* InGaZnO4 (amorphous, surface OH: 6.9 nm⁻²), band of the O-H stretch of hydrogen-bonded OH bonded to Al and In (one mode per cell) at the reacting site before the step O-H* + O-AlCl2* → (O)2AlCl* + HCl (earlier: AlCl3 monomer binds at O-H and loses Cl as HCl), 1.2 nm² per periodic cell: rev-vdW-DF2 (remark: such values missed their lab check in r2SCAN+rVV10; one small patch, and a learned potential made the glass; other bonds also changed, which the equation doesn't show) vibrational frequency in the harmonic approximation 2938 cm-1
* bare AlN(10-10), band of the Si-N stretch of N bonded to three Al and Si (mixed with the symmetric Al-N stretch of N bonded to three Al and Si; skeletal bend at Al bonded to four N; one mode per cell) at the reacting site after the step SiMe3(NMe2) → SiMe3* + NMe2*, 0.9 nm² cell: rev-vdW-DF2 (remark: the product may have lower forms) vibrational frequency in the harmonic approximation 771 cm-1
* α-cristobalite SiO2(101) surface with 4.9 single silanol groups per nm², band of the C-H stretch of CH3 bonded to N (the lower in wavenumber of 2 such; 4 modes per cell) at the reacting site after the step O-SiMe3* + Sn(NMe2)4 → O-Sn(NMe2)3* + SiMe3(NMe2) (earlier: SiMe3(NMe2) binds at O-H and loses NMe2 as HNMe2), 1.6 nm² per periodic cell: r²SCAN+rVV10 (remark: such values missed their lab check in r2SCAN+rVV10; the product may have lower forms) intensity-weighted mean harmonic frequency 2943 cm-1, 0→1 transition wavenumber (Morse oscillator estimate) 2809 cm-1, harmonic frequency with H replaced by D 2121 cm-1
* pristine Ru(0001) slab, band of the C-H stretch of CH3 bonded to two Ru (the higher in wavenumber of 2 such; one mode per cell) at the reacting site after the step AlMe3 → AlMe2* + Me*, 1.0 nm² per periodic cell: r²SCAN+rVV10 (remark: such values missed their lab check in r2SCAN+rVV10; the product may have lower forms) vibrational frequency in the harmonic approximation 2973 cm-1, 0→1 transition wavenumber (Morse oscillator estimate) 2836 cm-1, harmonic frequency with H replaced by D 2155 cm-1